First-principles data

Formula; Symmetry; Case; Functional; Remark; Result
zirconium diboride; P6/mmm; F hopping between interstitial positions, highest-energy transition state of (001) in-plane migration, F neighboring 2 B; r²SCAN; -; "lower local-mode energy ħω_⊥ of fluorine transverse to the path (frozen host) 61 meV; ħω of F (stiffer of two modes perpendicular to the path, fixed host) 72 meV"
amorphous In-Ga-Zn oxide (In:Ga:Zn = 3:2:1); -; "O atom (bonded to 3 In; 2.59 Å from the defect) at interstitial H (charge -1; as H on metal; nearest metals In at 1.9 Å, In at 1.9 Å, Zn at 2.3 Å, In at 2.7 Å and Ga at 3.3 Å)"; r²SCAN; "such values missed their lab check; a learned potential made the glass; usually not the lowest form at this charge"; "¹⁷O quadrupolar coupling constant C_Q 5.57 MHz; EFG asymmetry parameter η 0.20"
W substituted on the Al site at the (211) twin boundary in CuAl2 (θ phase); -; 1.36 solutes per nm² of boundary; PBEsol + Landauer transport; "the same calculation in r2SCAN missed its lab check on pure metals' clean boundaries; may include another fault beside the boundary; may not be converged"; "change in specific resistance relative to the clean grain boundary 0.102 fΩ m²; specific resistance (resistance × area) 0.968 fΩ m²; ⟨R⟩, average electron reflection probability 48.9 %; Landauer conductance per unit area 0.5048 ×10¹⁵ S/m²"
Ga-Zn-O in the amorphous phase (Ga:Zn at. ratio 5:1); -; O atom (neighbours Ga at 1.85 Å (which has 4 O), Ga at 1.91 Å (5 O), Ga at 2.00 Å (5 O)), no defects, quench #4, broadening = 1 eV, energy calibrated to expt. ZnO peak; r2SCAN with half a core hole; "not checked against measurements; a learned potential made the glass"; "oxygen K-edge photoabsorption cross section at peak 1 of 4 1.07 Mb; σ_abs at O K-edge peak 2 of 4 1.06 Mb; σ_peak (O K-edge XAS, peak 3 of 4) 1.04 Mb; O K-edge XAS intensity at the top of peak 4 of 4 (as a cross section) 0.89 Mb"